Computed values

Q: What does r2SCAN+rVV10 give for an N atom (bonded to N and O) of gaseous nitrous oxide (N2O) (free molecule)?
A: The r(N-N) is 1.13 Å and the bond distance R(N–O) is 1.18 Å.

Task: estimate the PBEsol at r2SCAN's lattice result for Si on Ga's site next to interstitial N in wurtzite GaN (space group P63mc) (charge 0, Cs symmetry).
Answer: length of the defect's N-N bond 1.434 Å and smallest bond length r(Si–N) at the defect centre 1.674 Å

Q: What does PBEsol at r2SCAN's lattice give for the N–N complex (N_O–N_O) in indium gallium zinc oxide (space group P2/m, no. 10) (host with Ga and Zn in rows, net charge +1, approximately C2h but strictly Ci) (remark: the defect has a further local mode, which wasn't calculated)?
A: The length of the defect's N-N bond is 1.403 Å.

Q: What does r2SCAN+rVV10 give for an N atom (in N2, which has no bond to the surface; bonded to N; accepting an H bond from O; one of 2 alike) of reacted N2O (split into N2 (with no bond to the surface) and O (on Ti)) on O-terminated TiN(111) (1 ML of O on the sites of the next N layer, with H on one third of the O atoms) (coverage 1.08 × 10¹⁴ cm⁻²) (remark: an idealized termination; other products may be lower)?
A: The r(N-N) is 1.09 Å, the H-bond distance as acceptor, measured to the H on the donor O is 2.05 Å and the vertical offset Δz from the highest non-H atom of the pre-adsorption surface is 2.7 Å.

Task: estimate the r2SCAN result for N on O's site next to N on O's site in α-Al2O3 (space group R-3c) (charge +2, C1 symmetry).
Answer: length of the defect's N-N bond 1.294 Å and net spin magnetic moment 2 Bohr magnetons

Task: estimate the r2SCAN+rVV10 result for an N atom (in N2; bonded to N) of reacted N2O (split into N2 (on Mo) and O (on Mo)) on Mo(110), with half a layer of O in threefold hollows (2×1) (coverage 0.89 per nm²) (remark: other products may be lower).
Answer: r(N-N) 1.11 Å and vertical offset Δz from the highest non-H atom of the pre-adsorption surface 2.1 Å

Q: What does r2SCAN give for N on Si's site in β-Si3N4 (space group P63/m) (charge -3, C1 symmetry) (remark: further local modes may be missing)?
A: The nitrogen–nitrogen bond distance (shortest in the defect centre) is 1.481 Å and the net spin magnetic moment is 0 Bohr magnetons.

Task: estimate the r2SCAN+rVV10 result for an N atom (in N2; bonded to N, and to Ni of the surface) of reacted N2O (split into N2 (on Ni) and O (on Si)) on bare (010) surface of NiSi (space group Pnma, b < a and b < c) (coverage 0.89 × 10¹⁴ cm⁻²) (remark: the thin slab distorts; the surface is metastable, as it has a lower form; other products may be lower).
Answer: r(N-N) 1.10 Å, N–Ni bond length to the surface 1.85 Å and vertical offset Δz from the highest non-H atom of the pre-adsorption surface 2.2 Å

Task: estimate the RPBE at r2SCAN's lattice result for the N–N complex (N_O–N_O) in m-hafnium dioxide (charge state +1, 3-fold coordinated O site, C1 symmetry).
Answer: length of the defect's N-N bond 1.373 Å

Q: What does r2SCAN+rVV10 give for an N atom (in N2; bonded to N) of reacted N2O (split into N2 (on Ru) and O (on Ru)) on clean Ru(0001) (coverage 0.99 × 10¹⁴ cm⁻²) (remark: other products may be lower)?
A: The r(N-N) is 1.11 Å and the vertical offset Δz from the highest non-H atom of the pre-adsorption surface is 3.2 Å.

Task: estimate the r2SCAN+rVV10 result for an N atom (in N2; bonded to N, and to Rh of the surface) of reacted N2O (split into N2 (on Rh) and O (on Rh)) on clean Rh(111) (coverage 1.01 × 10¹⁴ cm⁻²) (remark: other products may be lower).
Answer: r(N-N) 1.11 Å, N–Rh bond length to the surface 1.92 Å and vertical offset Δz from the highest non-H atom of the pre-adsorption surface 2.1 Å

Task: estimate the r2SCAN result for the N–N complex (N_O–N_O) in monoclinic gallia (charge 0, at a 3-fold site of O, C2h symmetry).
Answer: length of the defect's N-N bond 1.546 Å and net spin magnetic moment 0 Bohr magnetons